First-principles data

According to LDA+SOC, Li$_2$UN$_2$ (space group #164) has a density of states within about 0.2 eV of the Fermi energy of 0.988 states/eV per atom, a maximum atom-resolved spin moment of 0.788 Bohr magnetons and a largest single-atom μ$_{orb}$ (magnitude) of 1.172 Bohr magnetons.
At the PBEsol level, Ba$_2$CaLa$_3$Ge$_3$Sn$_3$ (space group #5) shows a density of states within about 0.4 eV of the Fermi energy of 0.716 states/eV per atom and an excess enthalpy over a mechanical mixture of Amm2 CaLaGeSn and Amm2 BaLaGeSn of 12.15 meV atom⁻¹.
According to r2SCAN, substitutional Sn on the Al site (SnAl) in Ti$_6$RuAlC$_4$ (space group #187) (1-in-4 replacement) has a unit-cell edge length a of 3.055 Å, a unit-cell parameter c of 18.24 Å, an average distance from the dopant site to its 12 nearest neighbors of 2.986 Å and a relative variation of the volume per atom of 0.530 %.
According to r2SCAN, Cl substituting for B in YRh3B2 (space group P6/mmm) (1 in 12) (remark: doubtful: the result may have an error that comes from the set-up or the analysis) has an average distance from the dopant site to its 6 nearest neighbors of 2.610 Å.
According to vdW-DF-C09, substitutional Se on the I site (SeI) in CaMn$_2$I$_6$ (space group #162) (1-in-18 replacement) has a total spin moment per cell of 29 Bohr magnetons and a maximum atom-resolved spin moment of 4.461 Bohr magnetons.
At the PBEsol level, Ir substituting for Pt (site 4 of 4) in Ti2Pt9Zn (space group P4/mmm) (1 in 18) shows a density of states within about 0.4 eV of the Fermi energy of 0.515 states/eV per atom.
According to PBEsol, MnS (space group I-4m2) has a maximum atom-resolved spin moment of 3.784 Bohr magnetons. Experimentally, MnS (α, Fm-3m) has an ordered moment of 5 μB (for Mn, 4.2 K).
At the PBEsol level, NiCu (space group I41/amd) shows an enthalpy of formation of 0.04 eV per atom.